- Pt on Si's site near the interface of pseudomorphic Si0.75Ge0.25 on Si(001), 2.1 Å into the Si0.75Ge0.25 from interface 1, at a site bonded to 4 Si: HSE06 (remark: one site in one model; this method missed its lab check) a_iso (195Pt, atom with the most spin, q = -1) -285.5 MHz